* CsAuICl2 (space group Fmmm): PBE (remark: doubtful: the cell and its end members may not have kept one structure) mixing energy relative to CsAuCl3 and CsAuI3 in the I4/mmm structure -1.387 meV per atom